{"compound": "CoAl2Cl8", "space_group": "C2/c", "method": "r2SCAN+U+rVV10", "vibrational contribution to the free energy at 50 K [meV/atom]": 39, "vibrational contribution to the free energy at 100 K [meV/atom]": 34, "vibrational contribution to the free energy at 200 K [meV/atom]": 15, "vibrational contribution to the free energy at 298 K [meV/atom]": -14, "vibrational contribution to the free energy at 600 K [meV/atom]": -144, "vibrational contribution to the free energy at 1000 K [meV/atom]": -374}
{"compound": "alpha-CaH2", "system": "hole-type charge carriers", "method": "HSE06 + SOC", "S at carrier concentration 1e+18 cm⁻³ and T = 600 K [uV/K]": 719, "S at carrier concentration 1e+19 cm⁻³ and T = 600 K [uV/K]": 521, "S at carrier concentration 1e+20 cm⁻³ and T = 600 K [uV/K]": 325, "S at carrier concentration 1e+21 cm⁻³ and T = 600 K [uV/K]": 143}
{"compound": "ZnMnScS4", "space_group": "Imma", "method": "r2SCAN", "√⟨u_a²⟩ of Sc at 298 K [Å]": 0.093, "u_rms(Sc) along b at 298 K [Å]": 0.107, "square root of the c-axis mean-square displacement (MSD) of Sc at 298 K [Å]": 0.099, "√⟨u_a²⟩ of S at 298 K [Å]": 0.099, "u_rms(S) along b at 298 K [Å]": 0.103, "square root of the c-axis mean-square displacement (MSD) of S at 298 K [Å]": 0.093}
{"compound": "CaIn2As2", "space_group": "R-3m", "system": "hole-type charge carriers", "method": "HSE06 + SOC", "largest ratio of power factor to scattering time at 300 K [×10¹⁰ W/(m K² s)]": 3.5, "largest ratio of power factor to scattering time at 600 K [×10¹⁰ W/(m K² s)]": 8.7, "largest ratio of power factor to scattering time at 900 K [×10¹⁰ W/(m K² s)]": 15}